Simulation summary

Within r2SCAN, Pd4SbTe (Cmc21) is found to have an intraband plasma frequency of 3.27 eV, a √⟨v_F²⟩ of 4.81 ×10⁵ m/s, a ρλ of 23.3 ×10⁻¹⁶ Ω m², an ω<sub>p</sub>,min of 2.10 eV, a ħω_p (max) of 4.27 eV and a product of resistivity and electron mean free path along the most favourable axis of 14.0 ×10⁻¹⁶ Ω m².
Br<sub>12</sub>Ca<sub>5</sub>Sr (C2/m) was studied in r²SCAN+rVV10, where its in-plane effective electron mass m*<sub>e</sub>,∥ equals 0.74 m0, its electron DOS mass m<sub>de</sub> equals 2.4 m0, its N<sub>c</sub> at room temperature equals 9.5e+19 cm⁻³, its spacing of the two lowest CBs equals 0.06 eV, its effective mass of a hole (m*<sub>h</sub>) equals 1.2 m0 and its in-plane hole mass equals 2.3 m0.
Cl<sub>6</sub>CsIn<sub>3</sub>K<sub>2</sub> (C2/m) was studied in r²SCAN+rVV10, where its shortest In–Cl distance equals 2.75 Å, its shortest K–Cl distance equals 2.98 Å and its shortest Cs–Cl distance equals 3.33 Å.
Within r²SCAN+U, Ba<sub>2</sub>LaMoO<sub>6</sub> (P2<sub>1</sub>/c) is found to have a compression modulus of 128 GPa.